Computed values

Formula & Symmetry & Case & Functional & Remark & Result \\
\hline
tetragonal CuMg2GaS4 & No. 121 & free holes & r2SCAN+SOC & - & maximum S²σ/τ at 300 K 17 ×10¹⁰ W/(m K² s); maximum S²σ/τ at 600 K 26 ×10¹⁰ W/(m K² s); maximum S²σ/τ at 900 K 29 ×10¹⁰ W/(m K² s) \\
rhombohedral HfNb3O6 & No. 148 & electrons as charge carriers & HSE06+SOC & - & maximum S²σ/τ at 300 K 11 ×10¹⁰ W/(m K² s); maximum S²σ/τ at 600 K 10 ×10¹⁰ W/(m K² s); maximum S²σ/τ at 900 K 8.3 ×10¹⁰ W/(m K² s) \\
orthorhombic Ba2LaSnS5 & No. 36 & electrons as charge carriers & HSE06+SOC & - & maximum S²σ/τ at 300 K 0.019 ×10¹⁰ W/(m K² s) \\
tetragonal SrCuNb2O6F & No. 119 & free holes & r2SCAN+SOC & The undoped crystal's own electrons and holes change the coefficient by 10 μV/K or more up to 10²⁰ per cm³ at 300 K, up to 10²¹ at 600 K and up to 10²¹ at 900 K, and the second set's often at heavier doping and lower temperature too. Those values, of which some even have their sign reversed, hang on the gap, and on giving electrons and holes the same relaxation time. r2SCAN usually makes a gap too narrow. HSE06 gives these bands a gap of 1.28 eV; The holes are so heavy that they may hop rather than move in bands, which the calculation assumes & maximum S²σ/τ at 300 K 5.3 ×10¹⁰ W/(m K² s); maximum S²σ/τ at 600 K 3.3 ×10¹⁰ W/(m K² s) \\
rhombohedral K4ZnP2 & No. 166 & free holes & HSE06+SOC & - & maximum S²σ/τ at 300 K 17 ×10¹⁰ W/(m K² s); maximum S²σ/τ at 600 K 19 ×10¹⁰ W/(m K² s); maximum S²σ/τ at 900 K 19 ×10¹⁰ W/(m K² s) \\
trigonal CsK2Sc(PO4)2 & No. 164 & free holes & HSE06+SOC & - & maximum S²σ/τ at 300 K 24 ×10¹⁰ W/(m K² s); maximum S²σ/τ at 600 K 30 ×10¹⁰ W/(m K² s); maximum S²σ/τ at 900 K 29 ×10¹⁰ W/(m K² s) \\
MgAl2Si2 & P-3m1 & holes & r2SCAN+SOC & The undoped crystal's own electrons and holes change the coefficient by 10 μV/K or more up to 10²¹ per cm³ at 300 K, up to 10²¹ at 600 K and up to 10²¹ at 900 K, and the second set's often at heavier doping and lower temperature too. Those values, of which some even have their sign reversed, hang on the overlap, and on giving electrons and holes the same relaxation time. r2SCAN can close a real gap. HSE06 gives these bands no gap & maximum S²σ/τ at 300 K 1.6 ×10¹⁰ W/(m K² s); maximum S²σ/τ at 600 K 4.0 ×10¹⁰ W/(m K² s); maximum S²σ/τ at 900 K 4.9 ×10¹⁰ W/(m K² s) \\
monoclinic CaMg3Si4O12 & No. 5 & free holes & r2SCAN+SOC & - & maximum S²σ/τ at 300 K 15 ×10¹⁰ W/(m K² s); maximum S²σ/τ at 600 K 19 ×10¹⁰ W/(m K² s); maximum S²σ/τ at 900 K 19 ×10¹⁰ W/(m K² s) \\
orthorhombic ScAlSe3 & No. 40 & free holes & HSE06+SOC & - & maximum S²σ/τ at 300 K 4.9 ×10¹⁰ W/(m K² s); maximum S²σ/τ at 600 K 10 ×10¹⁰ W/(m K² s); maximum S²σ/τ at 900 K 16 ×10¹⁰ W/(m K² s) \\
tetragonal Ga2GeSe & No. 122 & free holes & HSE06+SOC & - & maximum S²σ/τ at 300 K 15 ×10¹⁰ W/(m K² s); maximum S²σ/τ at 600 K 44 ×10¹⁰ W/(m K² s); maximum S²σ/τ at 900 K 74 ×10¹⁰ W/(m K² s) \\
tetragonal lithium hexafluoroplatinate(IV) & No. 136 & electrons as charge carriers & HSE06+SOC & - & maximum S²σ/τ at 300 K 34 ×10¹⁰ W/(m K² s); maximum S²σ/τ at 600 K 36 ×10¹⁰ W/(m K² s); maximum S²σ/τ at 900 K 33 ×10¹⁰ W/(m K² s) \\
orthorhombic Ag2CdSnTe2Se2 & No. 42 & electrons as charge carriers & HSE06+SOC & - & highest power factor normalised by the relaxation time at 300 K with a Seebeck coefficient of magnitude no less than 100 microvolts per K 1.0 ×10¹⁰ W/(m K² s); highest power factor normalised by the relaxation time at 600 K with a Seebeck coefficient of magnitude no less than 100 microvolts per K 3.2 ×10¹⁰ W/(m K² s); highest power factor normalised by the relaxation time at 900 K with a Seebeck coefficient of magnitude no less than 100 microvolts per K 13 ×10¹⁰ W/(m K² s) \\
alpha-tin(II) tungstate & - & electrons as charge carriers & r2SCAN+SOC & - & maximum S²σ/τ at 300 K 9.7 ×10¹⁰ W/(m K² s); maximum S²σ/τ at 600 K 21 ×10¹⁰ W/(m K² s); maximum S²σ/τ at 900 K 31 ×10¹⁰ W/(m K² s) \\
monoclinic Ag2SeF6 & No. 12 & free holes & HSE06+SOC & - & maximum S²σ/τ at 300 K 7.2 ×10¹⁰ W/(m K² s); maximum S²σ/τ at 600 K 21 ×10¹⁰ W/(m K² s); maximum S²σ/τ at 900 K 37 ×10¹⁰ W/(m K² s) \\
tetragonal K2Mg5Sn3 & No. 139 & electrons as charge carriers & r2SCAN+SOC & The undoped crystal's own electrons and holes change the coefficient by 10 μV/K or more up to 10²⁰ per cm³ at 300 K, up to 10²¹ at 600 K and up to 10²¹ at 900 K, and the second set's often at heavier doping and lower temperature too. Those values, of which some even have their sign reversed, hang on the overlap, and on giving electrons and holes the same relaxation time. r2SCAN can close a real gap. HSE06 gives these bands no gap & maximum S²σ/τ at 300 K 13 ×10¹⁰ W/(m K² s); maximum S²σ/τ at 600 K 34 ×10¹⁰ W/(m K² s); maximum S²σ/τ at 900 K 52 ×10¹⁰ W/(m K² s) \\
monoclinic ZnAl2Se2S2 & No. 5 & electrons as charge carriers & HSE06+SOC & - & maximum S²σ/τ at 300 K 7.4 ×10¹⁰ W/(m K² s); maximum S²σ/τ at 600 K 27 ×10¹⁰ W/(m K² s); maximum S²σ/τ at 900 K 53 ×10¹⁰ W/(m K² s) \\